DFT results

GaN, complex of Ca on the Ga site and P on the N site (Ca_Ga–P_N), charge 0, spin 1/2, about C3v symmetry, nucleus: N with 3 Ga at 1.88 to 1.91 Å and 1 Ca at 2.18 Å, 3.56 Å from the atom with the most spin, mean of 3 alike by DFT-HSE06 -> ¹⁴N A-tensor eigenvalue of smallest magnitude 0.08 MHz, principal component of A(¹⁴N) with the second-largest magnitude 0.10 MHz, principal ¹⁴N hyperfine coupling constant of largest magnitude 2.81 MHz, part of the ¹⁴N hyperfine constant a_iso due to core-electron spin polarization -0.79 MHz
AlN, complex of Li on the Al site and S on the N site (Li_Al–S_N), charge +2, spin 3/2, about C3v symmetry, nucleus: N with 4 Al at 1.85 to 1.90 Å, 2.95 Å from the atom with the most spin, mean of 6 alike by DFT-HSE06 (remark: the ground state is unsure) -> ¹⁴N A-tensor eigenvalue of smallest magnitude -0.07 MHz, principal component of A(¹⁴N) with the second-largest magnitude -0.11 MHz, principal ¹⁴N hyperfine coupling constant of largest magnitude 1.15 MHz, part of the ¹⁴N hyperfine constant a_iso due to core-electron spin polarization -0.35 MHz